DFT results

Crystal	Symmetry	Functional	Result
Sr3Cu2Cd2P4	P-3m1	HSE06	theoretical band-gap energy 0.96 eV
CaSc4S6	Cmcm, #63	r2SCAN	principal EFG component Vzz at the Ca site 3.09 ×10²¹ V/m²; electric field gradient asymmetry η at the calcium nucleus 0.35; unsigned quadrupole coupling constant (QCC) of Ca 3.05 MHz; highest-frequency Ca NQR line 0.645 MHz
SmZnSn	P63/mmc, #194	r2SCAN	B0 69 GPa
Ca2Fe2O5	Ima2, #46	r2SCAN+U	me* 15.00 m0